{"compound": "w-BN", "space_group": "P63mc", "system": "+2.25% shear strain between [11-20] and [1-100]", "method": "GGA-PBEsol", "strain-induced change in total energy [meV per atom]": 3.755, "shear component of the stress tensor [GPa]": 9.099}
{"compound": "Zr2AgCu", "space_group": "P4/mmm", "method": "r²SCAN+SOC", "formation energy per atom [eV per atom]": -0.04}